{"compound": "AlPt2Sc", "space_group": "No. 194", "system": "on the lattice of ScPt2Sn", "method": "DFT (PBEsol)", "ρ_ab (phonon-limited, 300 K) [μΩ-cm]": 24.86, "phonon-limited electrical resistivity ρ_c at room temperature [μΩ-cm]": 33.51, "electron-phonon coupling constant λ": 0.472, "electronic mean free path at room temperature [nm]": 5.208}
{"compound": "BaLaTe2", "space_group": "R-3m", "method": "r2SCAN meta-GGA", "cell length a [Å]": 4.728, "cell length c [Å]": 23.77, "theoretical density [g cm⁻³]": 5.753, "mean nearest-neighbour (NN) spacing [Å]": 3.329, "smallest first-neighbour distance of lanthanum [Å]": 3.282, "longest La–neighbour distance in the first coordination sphere [Å]": 3.282}
{"compound": "Ti6PtGa", "space_group": "Pm-3", "method": "HSE06 hybrid DFT", "remark": "doubtful: it includes the strain energy of another functional's geometry", "ΔE_f [eV/atom]": -0.52}
{"compound": "C3PZr4", "space_group": "No. 221", "method": "WC", "cell volume per atom [A^3/atom]": 14.2}
{"compound": "Ta2V4C3N3", "space_group": "P3m1", "method": "HSE06 hybrid DFT", "electronic DOS in a window of about ±0.4 eV centered on the Fermi energy [states/eV per atom]": 0.394}
{"compound": "Ga3Al2BAs6", "space_group": "P3m1", "method": "r2SCAN meta-GGA", "electron band mass [m_0]": 0.09}
{"compound": "HfMo3Nb2", "space_group": "No. 65", "system": "on the lattice of TaNb2Mo3", "method": "HSEsol", "electronic DOS in a window of about ±0.2 eV centered on the Fermi energy [states/eV per atom]": 0.679}
{"compound": "MgSe2Zn", "space_group": "No. 156", "system": "-1% uniaxial strain along [0001]", "method": "DFT (PBEsol)", "cell volume per atom [A^3/atom]": 24.1}
{"compound": "LaAu2Zn2", "space_group": "I4/mmm", "system": "+0.5% uniaxial strain along [001]", "method": "r2SCAN meta-GGA", "lowest optical phonon frequency at Γ (imaginary shown as negative) [1/cm]": 51.46}
{"compound": "Pt2RhSn2", "space_group": "No. 164", "method": "AM05", "ΔE_f [eV/atom]": -0.32}
{"compound": "D03 Ta3W", "method": "DFT (PBEsol)", "lowest optical phonon frequency at Γ (imaginary shown as negative) [1/cm]": 149.6, "electron-phonon coupling constant λ": 0.593, "electronic mean free path at room temperature [nm]": 6.045}
{"compound": "Cu3Ge2Rh4", "space_group": "No. 164", "method": "DFT-LDA", "electronic DOS in a window of about ±0.2 eV centered on the Fermi energy [states/eV per atom]": 0.702}